Computed values

At the transition-state theory with Eckart tunneling on ωB97M-V//ωB97X-D3(BJ) level, the gas-phase ligand exchange MoOCl3 + CH3CH(CH3)OH → MoO(CH3CH(CH3)O)Cl2 + HCl (remark: this method missed its lab check on rates; overstated, as the saddle lies below the reactants) shows a log10 P_rxn (per collision, T = 100 °C, high-pressure limit) of -3.5, a log10 P_rxn (per collision, T = 200 °C, high-pressure limit) of -4.2, a log10 P_rxn (per collision, T = 300 °C, high-pressure limit) of -4.6 and a log10 P_rxn (per collision, T = 400 °C, high-pressure limit) of -4.9.

At the DFT-HSE06 level, a nearest-neighbor Be_B–Al_B pair in h-BN (at the measured lattice, charge 0, spin 1/2, about C1 symmetry, nucleus: N with 1 B at 1.41 Å, 1 Be at 1.59 Å and 1 Al at 1.79 Å, with the most spin) shows a smallest-magnitude principal value of the ¹⁴N hyperfine tensor of -14.3 MHz, a principal component of A(¹⁴N) with the second-largest magnitude of -15.3 MHz, a largest-magnitude principal value of the ¹⁴N hyperfine tensor of 90.5 MHz and a core-polarization contribution to the ¹⁴N isotropic hyperfine coupling constant of -34.7 MHz.

According to r2SCAN+rVV10//rev-vdW-DF2, the reaction AlH3(N(CH3)3)* → AlH2(N(CH3)3)* + H* on Al/Ni-terminated NiAl(110) precovered with 3.0 (EtCp) per nm² (slab cell with a surface area of 1.64 nm²) (remark: the same calculation in rev-vdW-DF2 missed its lab check on clean surfaces' barriers; any barrier to entering the layer is left out) has a saddle-point energy with respect to the gaseous reactant of -1.25 eV.

At the r2SCAN+rVV10 level, layered hexagonal AlN co-doped with 25 cat% Ca and 25 cat% Ge, held flat (fully relaxed Al24Ca12Ge12N48 supercell, one special quasi-random structure) shows a cell volume normalized per cation site of 23.04 Å^3 and a c/a ratio of 1.279.

At the HSE06 on r2SCAN geometries level, an O atom (bonded to 3 Ga; 3.80 Å from the defect) at an O vacancy (charge 0; the missing O was bonded to 3 Ga; nearest metals Ga at 1.5 Å, Ga at 1.7 Å, Ga at 1.9 Å, Ga at 3.6 Å and Ga at 3.6 Å) in amorphous In-Ga oxide (In:Ga = 1:5) (remark: such values missed their lab check; a learned potential made the glass) shows a NQCC C_Q for ¹⁷O of 5.46 MHz.

According to LAK ΔSCF on r2SCAN geometries, an In atom (with a share of the trapped electrons; neighbours O at 2.10, 2.13 and 2.16 Å; nearest metal Ga at 2.65 Å; 1.34 Å from the defect) at an O vacancy (charge 0; the missing O was bonded to 1 In and 2 Ga; nearest metals In at 1.3 Å, Ga at 1.8 Å, Ga at 2.4 Å, In at 3.3 Å and Zn at 3.5 Å) in amorphous In-Ga-Zn-O (In:Ga:Zn = 2:3:1) (remark: not checked against measurements; a learned potential made the glass) has an In 3d binding energy relative to the average for indium in the defect-free film of -0.05 eV.

According to DD-r2SCAN, Ni on Mg's site in MgO (space group Fm-3m) (in its lowest form at each charge) (remark: not checked against measurements) has a relaxation volume of the defect with charge 0 of -0.3 Å^3.

According to r2SCAN on r2SCAN+rVV10 geometries, a slab model of the tetragonal HfO2 (101) surface (P42/nmc, free-standing, 6 cation layers) (indexed on a 3.6 × 3.6 × 5.2 Å cell, with 2 H2O taken up on each face, doped with 1 Ti for Hf per 45 Å² cell, dopants in the middle layers) (remark: not checked against measurements; sensitive to the arrangement of H; its sign can depend on which middle layer the dopants took) has a vacuum-level step of the doped film minus that of the undoped film (each as the originally higher-level face minus the other) of -0.35 eV.

At the r2SCAN+rVV10 level, the band of the rock of CH3 bonded to Si (mixed with the antisymmetric Si-C stretch of CH3 bonded to Si; the 2nd highest in wavenumber of 3 such; 2 modes per cell) at the reacting site before the step O-SiMe3* + InMe3 → O-InMe2* + SiMe4 (earlier: SiMe3(NMe2) binds at O-H and loses NMe2 as HNMe2) on SiO2(101) (α-cristobalite, 4.9 single silanols/nm²) (1.6 nm² per periodic cell) (remark: such values missed their lab check in r2SCAN+rVV10) shows a mean harmonic wavenumber weighted by IR intensity of 763 cm^-1 and a harmonic wavenumber ν̃ of the deuterated analogue (D instead of H) of 621 cm^-1.

At the r2SCAN-D4/SMD//B3LYP-D4 level, the cleavage of the Y–O bond by H2O2 (O–O bond retained) in water for the YF2(H2O)-OY(OH)2(H2O) cluster model of Y2O3 (3 further explicit waters, etchant at 1 mol/L, a second alternative to the lowest path found, a path on which the metal first binds the new group) (remark: this method missed its lab check; the metal has fewer neighbors than in many solids, so may react far more easily than its film; the metal may hold too few waters; ωB97M-V's barriers on metals are below measured ones; forms with a further bridge, which can be much lower, were left out) shows an overall free-energy barrier ΔG‡ (25 °C, largest climb from the reactants or any earlier minimum) of 38.8 kJ mol⁻¹.

According to TASK, a Ge monovacancy near the interface between GeO2 and Ge(001) (2.1 Å on the Ge side of interface 1, site bonded to 4 Ge atoms) (remark: one site in one model; the defect moves or rebonds away from this site; includes a wider rearrangement of the stack; its rebonding leaves an atom further out short of a bond; not converged with the cell's size; the same calculation in HSE06 missed its lab check) has an effective correlation energy U_eff at charge state -3 of -0.50 eV.

At the r2SCAN+rVV10 level, an isolated Cu adatom on Al(111) under 3% biaxial compressive strain shows a closest Al separation at the diffusion saddle point (lowest-barrier hop) of 2.33 Å, a height above the topmost atom of the clean surface at the saddle point of the lowest-barrier hop of 1.67 Å, a Bader charge at the saddle point of the lowest-barrier hop of -1.15 e and an abs(ms) of the adatom from Hirshfeld partitioning, saddle point of the lowest-barrier hop of 0.00 μB.

At the rev-vdW-DF2 level, the surface reaction CHNC_ads → CH_ads + CN_ads at the Co/Si-terminated (110) surface of CoSi2 (remark: this method missed its lab check) shows a forward activation barrier from the adsorbed reactant of 1.19 eV.

According to RPBE at r2SCAN's lattice, a nearest-neighbor Si_Hf–La_Zr pair in ordered Hf0.5Zr0.5O2 (space group #7) (polar orthorhombic phase, Hf and Zr in alternate (001) planes, charge -1, C1 symmetry, local vibrational mode: the 3rd highest of 3) (remark: its lab check passed, but had no case like this; may lie within the host's longitudinal optical band) has a harmonic vibrational wavenumber of 783 cm^-1.

At the r2SCAN-D4//ωB97X-D3(BJ) level, the gas-phase ion-pair formation e⁻ + W(CO)5(NMe3) → W(CO)4(NMe3)⁻ + CO⁺ + e⁻ (remark: not checked against measurements) shows a thermodynamic energy threshold E_thr at 0 K of 14.29 eV.

At the ωB97M-V/C-PCM//B3LYP-D4 level, the aqueous Zn(OH)(H2O)2-SeH + HBr reaction (Zn–Se cleavage, ZnSe cluster model) (with 3 extra waters treated explicitly, 1 mol L⁻¹ preassembled etchant, metal first coordinates the incoming group) (remark: this method missed its lab check; the metal has fewer neighbors than in many solids, so may react far more easily than its film; the metal may hold too few waters; ωB97M-V's barriers on metals are below measured ones) shows an overall free-energy barrier ΔG‡ (25 °C, largest climb from the reactants or any earlier minimum) of 46.3 kJ mol⁻¹ and a decadic logarithm of the Eyring–Polanyi rate per bond in s⁻¹ at 25 °C with the pre-formed etchant complex at 1 mol dm⁻³ of 4.7.

At the r2SCAN molecular dynamics level, a PKA on the P sublattice of cubic InP (space group #216) (4-fold coordinated by In, 144 atoms in the cell, 0 K, knock-on direction ≈3° from [-1-1-1] and 3° from an outward bond vector, In atom 2.5 Å ahead and 0.1 Å off that line, one run with recoil energy 17.2 eV) shows a final N_vac(In) of 1, a final N_vac(P) of 0.00, a total number of atoms left in interstitial, off-lattice or antisite positions of 1, a N_repl (same-species replacements) of 0.00 and a final PKA displacement of 0.3 Å.

At the PBEsol (partly with r2SCAN force constants) + T-matrix level, H_O in corundum-type Ga2O3 (defect charge of +1) (remark: not checked against measurements; the defect's scattering is probably a little low; a charged defect's resonance can depend on the cell's size) shows a ν_res, lowest resonant scattering frequency of phonons, sharp or broad, from phase shifts of 3.7 THz.

At the RPBE on r2SCAN geometries level, vacancy-mediated migration of silicon in tetragonal IrO2 (space group #136) (replacing iridium, with an iridium-site vacancy as its partner) (remark: not checked against measurements) shows a vacancy–solute binding energy, positive for attraction of 0.02 eV.

According to RPBE//rev-vdW-DF2, the reaction CH2CHCHC* → CHCHCHC* + H* on Si/Ti-terminated C54-TiSi2(131) (axes a < b < c) (remark: the barrier may be far too high, as the path may not begin at the reactant's lowest pose) has a forward activation barrier from the adsorbed reactant of 1.24 eV.

At the r2SCAN with HSE06 band edges level, P_O in trigonal YOF (remark: a further charge may be stable; this method missed its lab check) shows a highest thermodynamically stable charge state of 7 e.

According to r2SCAN+rVV10, a single W adatom on Cu(100) with 0.25 ML Mg substituted into the top layer (remark: this method missed its lab check on metal adatoms; the adatom is metastable, as it's lower once it enters or rearranges the surface; functionals disagree on its spin; the added element's arrangement is assumed) has an energy change on adsorbing an isolated atom on the surface (negative if bound) of -3.394 eV.

According to r2SCAN ΔSCF on r2SCAN+rVV10 geometries, an N atom (bonded to 2 C and Si, and to Hf of the surface; one of 2 alike) of intact adsorbed SiMe2(NMe2)2 on amorphous HfO2 with 6.7 F per nm² (coverage 0.84 per nm²) (remark: its lab check passed, but had no case like this; one small patch, and a learned potential made the glass; the surface is metastable, as it has a lower form) has a N 1s BE (vs. E_vac of the adsorbate-free surface, one-point calibration to experiment) of 405.24 eV.

At the LDA on r2SCAN+rVV10 geometries level, a ferroelectric Pca2_1 ZrO2(111) film sandwiched between Ru(0001) electrodes under short-circuit conditions (6 cation planes thick, hcp Ru strained to fit the film, abrupt single-domain model, polarization counted from cubic fluorite, polarized from bottom to top, with one O vacancy just under cation plane 6 from the bottom (by its place in the cubic fluorite), on a site that is fourfold in the bulk, one per 46 Å², neutral cell) (remark: not checked against measurements; includes a slide or shear of the stack; includes the electrode's rearranging) shows an energy of vacancy formation (uncorrected, O2 reservoir at 0 K) of 5.65 eV.